| compound | theory | remark | transition-state energy relative to the separately adsorbed reactants [eV] |
|---|---|---|---|
| reaction Ru(EtCp)2* + O* → Ru(cyclo[C(CHCH3)CHCHCHCH])(EtCp)* + OH* on Ru(10-11) | RPBE//rev-vdW-DF2 | a lower path, on which other bonds change too, may exist; the barrier may be too low, as DFT didn't follow the whole path | 1.74 |